{"formula": "bare W(110) slab", "case": "reaction HfCp(NMe2)3 → C11H22HfN3* + H* (by C-H scission; HfCp(NMe2)3 = (cyclopentadienyl)tris(dimethylamido)hafnium) at a full inhibitor layer of aniline (bound by aniline → C6H6N* + ½ H2; 2.7 per nm²), lateral cell area: 1.48 nm²", "xc": "r²SCAN+rVV10", "QTAIM charge of the reacting W atom at the transition state [e]": 0.12, "QTAIM charge of the reacting C atom at the transition state [e]": 0.48, "QTAIM charge of the reacting H atom at the transition state [e]": -0.32}